{"formula": "Al4N6ScY", "sg": "#8", "case": "biaxial ε∥ = -1.5%, (001) plane", "xc": "SCAN", "mean electron effective mass [m_e]": 0.46}
{"formula": "ordered In0.4Ga0.6N", "sg": "#160", "case": "-3.6% biaxial strain in (0001), no Poisson relaxation", "xc": "SevenNet-0+D3(BJ) (machine-learned potential)", "energy relative to the unstrained cell [meV/atom]": 42.27, "mean in-plane stress, positive in tension [GPa]": -15.56}
{"formula": "O4TiV", "sg": "#65", "case": "+1.5% strain applied along the [001] axis", "xc": "optB88-vdW", "net magnetic moment [μB/atom]": 0.17}
{"formula": "GaAlSb2", "sg": "P3m1", "xc": "PBEsol0", "theoretical smallest direct gap [eV]": 1.263}